Computed values

1. ordered InCl0.5Br0.5 in Amm2, 2D sheet, layer count 2: rev-vdW-DF2 hole mass (harmonic mean over directions) 0.252 m_e
2. TiSnF8 in Cmmm: vdW-DF-cx (remark: doubtful) hole mass (harmonic mean over directions) 3.663 m_e
3. ordered Hf0.5Ti0.5S2 in P21212: GLLB-SC hole mass (harmonic mean over directions) 0.307 m_e
4. Ag3NbO4 in C2/c: PBEsol (remark: doubtful) hole mass (harmonic mean over directions) 1.541 m_e